{"compound": "SiC(110) (F-43m) on MgS(100) (Fm-3m)", "method": "r2SCAN+rVV10", "interfacial work of separation [J/m²]": 0.62, "minimum interfacial distance [Å]": 2.18, "dipole-induced potential shift at the interface [eV]": 0.60}
{"compound": "Rh(111) on top of ZrSiO4(100)", "method": "r2SCAN+rVV10", "film–substrate separation [Å]": 2.01}
{"compound": "PbZr0.5Sn0.5O3/BaSnO3 heterojunction, coherently strained to (001)-oriented PbZr0.5Sn0.5O3", "method": "a dielectric-dependent hybrid+SOC", "valence band step from BaSnO3 to PbZr0.5Sn0.5O3 [eV]": 1.180, "calculated band gap of PbZr0.5Sn0.5O3 [eV]": 3.577, "calculated band gap of BaSnO3 [eV]": 3.178}
{"compound": "Ti0.9P0.1O2.05 in contact with InP", "method": "dielectric-dependent PBE0", "remark": "a learned potential made the glass; this method failed its lab check", "calculated Eg of the dielectric [eV]": 5.111}
{"compound": "Cd on CdS(10-10)", "method": "r2SCAN with HSE06 band edges", "remark": "this method failed a lab check: a barrier's change between two contacts on one III–V crystal; this method failed a lab check: a barrier's change between two nitrides or other such compounds on Si or Ge", "n-SBH [eV]": 0.34, "p-SBH [eV]": 1.82}
{"compound": "crystalline MoTa on amorphous HfSiO4 with 2 O/nm² between them", "method": "r2SCAN", "remark": "a learned potential made the glass", "work function Φ of the detached electrode [eV]": 4.719, "work per unit area to separate the interface without relaxation [J/m²]": 1.732}
{"compound": "PdSb2(100) (Pa-3) on FeSe2(010) (Pnnm)", "method": "r2SCAN+rVV10", "remark": "this method failed a lab check: work of separation", "interfacial work of separation [J/m²]": 0.97}
{"compound": "amorphous Ga1O1.29N0.14 on 4H-SiC", "method": "r2SCAN", "remark": "a learned potential made the glass", "mass density of the insulator [g/cm^3]": 5.039, "electronic dielectric constant of the gate insulator": 3.616}